DFT results

Calculations on the reaction O-AlBr2* + H → O-AlBr* + HBr (ligand's removal by a hydrogen atom; following O-H* + AlBr3 → O-AlBr2* + HBr; the grafted Al is bonded to one O and one OH of the surface) on α-cristobalite SiO2(101) with 4.9 single silanols per nm² (1.63 nm² cell) with rev-vdW-DF2//r2SCAN+rVV10 (remark: not checked against measurements) yield an activation barrier (from the adsorbed state) of 0.45 eV, a transition-state energy (relative to the separated reactants) of 0.34 eV, a reverse barrier (from the adsorbed products) of 0.04 eV and an overall barrier (largest rise from any state to a later one, desorption included) of 0.73 eV.
Calculations on the reaction BH3(g) → BH2* + H* (dissociative adsorption) at the two atoms of one dimer (bare Si and bare Si) on 2×1-reconstructed Si(001), otherwise Br-terminated (A = 2.36 nm² per surface cell) with RPBE//r2SCAN+rVV10 (remark: r2SCAN+rVV10 missed its lab check on barriers; a higher saddle may lie on the way; the saddle covers only a later part of the step) yield an activation barrier (from the start of the path) of 0.05 eV, a transition-state energy (relative to the separated reactants) of -1.60 eV and a reverse barrier of 0.06 eV.